We ran detailed balance with unit sticking on optB88-vdW//rev-vdW-DF2 on adsorbed CH3CH(CH3)NCHCH3 on θ-CuAl2(101) with mixed Al/Cu termination (remark: the same calculation in rev-vdW-DF2 missed its lab check on binding energies) and found that its log10 of the desorption rate constant in s⁻¹ (200 °C) is 4.3, its log10 of the desorption rate constant in s⁻¹ (300 °C) is 6.8 and its log10 of the desorption rate constant in s⁻¹ (400 °C) is 8.5.
When Al(C2H5)F2 on the Al-terminated (100) surface of NiAl is calculated with detailed balance with unit sticking on r2SCAN+rVV10//rev-vdW-DF2 (remark: the same calculation in rev-vdW-DF2 missed its lab check on binding energies), the log10 of the desorption rate constant in s⁻¹ (200 °C) is -12.8, the log10 of the desorption rate constant in s⁻¹ (300 °C) is -7.5 and the log10 of the desorption rate constant in s⁻¹ (400 °C) is -3.8.
When H2O on the Al/Cu-terminated η2-CuAl(001) surface, with a the longest and b the shortest cell axis is calculated with detailed balance with unit sticking on r2SCAN+rVV10//rev-vdW-DF2 (remark: the same calculation in rev-vdW-DF2 missed its lab check on binding energies), the log10 of the desorption rate constant in s⁻¹ (200 °C) is 6.8, the log10 of the desorption rate constant in s⁻¹ (300 °C) is 8.3 and the log10 of the desorption rate constant in s⁻¹ (400 °C) is 9.3.
We ran detailed balance with unit sticking on optB88-vdW//rev-vdW-DF2 on adsorbed SiCl2 on the Mo–Si-terminated t-MoSi2(110) surface (t = tetragonal) (remark: the same calculation in rev-vdW-DF2 missed its lab check on binding energies) and found that its log10 of the desorption rate constant in s⁻¹ (200 °C) is -8.2, its log10 of the desorption rate constant in s⁻¹ (300 °C) is -3.8 and its log10 of the desorption rate constant in s⁻¹ (400 °C) is -0.8.
When Al(N(CH3)2)2(Me-amd) adsorbed on Al-terminated RuAl(100) (Me-amd: N,N'-dimethylacetamidinate) is calculated with detailed balance with unit sticking on rev-vdW-DF2 (remark: this method missed its lab check on binding energies), the log10 of the desorption rate constant in s⁻¹ (300 °C) is -0.9 and the log10 of the desorption rate constant in s⁻¹ (400 °C) is 2.7.
We ran detailed balance with unit sticking on RPBE//rev-vdW-DF2 on Al(C2H5)2F on the Al-terminated (10-11) surface of Ni2Al3 (remark: the same calculation in rev-vdW-DF2 missed its lab check on binding energies) and found that its log10 of the desorption rate constant in s⁻¹ (200 °C) is 7.3, its log10 of the desorption rate constant in s⁻¹ (300 °C) is 9.1 and its log10 of the desorption rate constant in s⁻¹ (400 °C) is 10.4.
We ran detailed balance with unit sticking on rev-vdW-DF2 on Al-terminated D0₂₃-ZrAl3(110) with adsorbed Al(N(CH3)2)2Cl (remark: this method missed its lab check on binding energies) and found that its log10 of the desorption rate constant in s⁻¹ (200 °C) is -11.4, its log10 of the desorption rate constant in s⁻¹ (300 °C) is -5.9 and its log10 of the desorption rate constant in s⁻¹ (400 °C) is -2.2.
We ran detailed balance with unit sticking on r2SCAN+rVV10//rev-vdW-DF2 on MoO2Br2 on the Si-terminated (110) surface of Mo5Si3 (remark: the same calculation in rev-vdW-DF2 missed its lab check on binding energies) and found that its log10 of the desorption rate constant in s⁻¹ (200 °C) is -15.6, its log10 of the desorption rate constant in s⁻¹ (300 °C) is -9.6 and its log10 of the desorption rate constant in s⁻¹ (400 °C) is -5.4.